According to DFT (LDA), WVS4 (P-6m2) (-3% biaxial strain in the (0001) plane) has a D(E) averaged from about 0.2 eV below to about 0.2 eV above EF of 0.478 states/eV per atom and a largest local spin magnetic moment μ_spin of 0.000 μB.